Calculated properties

| crystal | space group | case | theory | remark | result |
|---|---|---|---|---|---|
| solid Sc(C8H16B)(C5HMe4)2 (C8H16B has SMILES [BH2-]1C2CCCC1CCC2, C5HMe4 has SMILES Cc1c(C)c(C)[cH-]c1C) | - | molecular crystal, SG P-1, 4 f.u./primitive cell, disordered structure treated as ordered | rev-vdW-DF2 | - | ρ 1.164 g/cm^3 |
| wurtzite GaN | #186 | Ti at the Ga position (Ti(Ga)), net spin moment: 0 μB for charge +1, 1 μB for charge 0 | DD-r²SCAN | such values missed their lab check | vertical photoionization energy for electron emission from charge state 0 1.29 eV; vertical optical emission energy, defect to valence band, charge 0 before capture 2.40 eV |
| dissociation step [Ru(OH)2(H2O)4]⁺ = [Ru(OH)3(H2O)3] + H⁺ (aqueous) | - | - | ωB97M-V/SMD//B3LYP-D4 with 12 explicit outer waters | this method missed its lab check; the method's mean absolute error on like measurements is 1.6 log units | acid dissociation constant (pKa) at 25 °C 8.9; standard reaction free energy ΔG° at 25 °C 50.6 kJ/mol |
| (0001)-oriented wurtzite Ga0.67Sc0.33N between short-circuited nitrogen-terminated NbN(111) electrodes | - | single-domain film 8 cation planes thick, atomically sharp contacts, less abundant cation ordered in zigzag chains, rock-salt NbN strained to match the film, interface at the tail of the polarization vector | r²SCAN+rVV10 | not checked against measurements; the electrode is strained by up to 6.2%; an electrode reconstructed | number of contacts per unit area between film Sc and electrode Nb atoms 7.0 per nm²; d_min(Sc_film–Nb_electrode) 3.22 Å; mean interfacial bond length between film Sc and electrode Nb 3.22 Å; number of contacts per unit area between film Ga and electrode Nb atoms 14.1 per nm²; d_min(Ga_film–Nb_electrode) 3.30 Å; mean interfacial bond length between film Ga and electrode Nb 3.33 Å |